{"formula": "Ir3Pt", "sg": "No. 123", "xc": "DFT (r2SCAN)", "cell length a [angstrom]": 2.730, "c lattice constant [angstrom]": 7.769, "crystal density [g/cm³]": 22.13, "mean NN distance [angstrom]": 2.701, "shortest interatomic distance d_min [angstrom]": 2.691}